{"compound": "Ga7N3As3Sb", "space_group": "Imm2", "system": "-1% uniaxial strain along [100]", "method": "DFT (PBEsol)", "calculated VBM–CBM gap [eV]": 0.00}
{"compound": "Sn6SiC", "space_group": "P3m1", "method": "DFT-LDA", "density of states within about 0.2 eV of the Fermi energy [states/eV per atom]": 0.224}
{"compound": "Nb2O5", "space_group": "P-1", "method": "HSE06+D3", "effective mass of electrons [m_e]": 1.00, "measured": "Nb2O5 (phase not stated): electron mass = 3 m_e (density-of-states)"}
{"compound": "HfMnO4", "space_group": "P21/c", "method": "MACE-MPA-0 (machine-learned potential)", "remark": "without LO-TO splitting", "ω_max(Γ) [cm⁻¹]": 737}